Simulation summary

* CuZn6Al2 (C2/m): r2SCAN meta-GGA energy width ΔE of the hyperbolic window 0.00 eV, mean imaginary part of the interband dielectric function from 800 to 2500 nm 62
* GdNiAl (P-62m, No. 189): r2SCAN meta-GGA energy width ΔE of the hyperbolic window 0.00 eV, mean imaginary part of the interband dielectric function from 800 to 2500 nm 38
* YNi3Ga2 (P6/mmm): r2SCAN meta-GGA energy width ΔE of the hyperbolic window 0.00 eV, mean imaginary part of the interband dielectric function from 800 to 2500 nm 39
* Ti4SiPN2 (P-6m2, No. 187): r2SCAN meta-GGA energy width ΔE of the hyperbolic window 0.00 eV, mean imaginary part of the interband dielectric function from 800 to 2500 nm 37